Computed values

compound & symmetry & system & experiment & functional & calculated energy band gap [eV] \\
\hline
cubic SnSiC4As8 & #215 & - & - & HSE06 & 0.0 \\
Pt3In & I4/mmm & +2.4% uniaxial strain along [110] & unstrained Pt3In (Cu3Au type, Pm-3m): band gap = 0 eV (a metal, no gap) & r2SCAN & 0.0 \\